DFT results

compound  symmetry  case  theory  remark  result
monoclinic RbVP2S7  #5  neutral interstitial vanadium, supercell size: 33 atoms, reference: pure elements  TM  doubtful: it includes the strain energy of another functional's geometry  defect formation enthalpy ΔH_f -0.11 eV
rhombohedral KRhTe2  #160  Sn replacing Rh, sublattice concentration 1/7  PET-OMat-S (machine-learned potential)  -  ΔE_sub 0.38 eV
orthorhombic YCoSn  #62  (100) facet, 7.2-Å-thick slab  r2SCAN  -  nearest-neighbor distance averaged over all atoms 2.551 Å; film thickness (nucleus to nucleus) 6.925 Å; minimum atomic pair distance r_min 2.469 Å
HfTaNbWC4  Cm  -  PET-OMat-S (machine-learned potential)  -  E_form -0.52 eV/atom